Simulation summary

Formula; Case; Functional; Remark; log10 of the W(110)/Si3N4 uptake rate ratio at 150 °C; log10 of the W(110)/Si3N4 uptake rate ratio at 250 °C; log10 of the W(110)/Si3N4 uptake rate ratio at 350 °C
clean W(110) vs. a-Si3N4 bearing 4.3 NH2/nm² and 4.3 NH/nm²; "initial uptake of bis(cyclopentadienyl)dimethylhafnium after the inhibitor acetylacetone (enol) (100 Pa; a full layer wherever it stays), precursor partial pressure 10 Pa"; transition-state theory on rev-vdW-DF2//r2SCAN+rVV10 (no better than guessing on published processes); "this method missed its lab check on sticking probabilities; first steps on ideal surfaces, not a film's selectivity; one patch of a glass that a learned potential made; the slab has a lower form; this approach missed its lab check on selectivity; uptake on W(110) is rough"; -18.4; -15.0; -12.9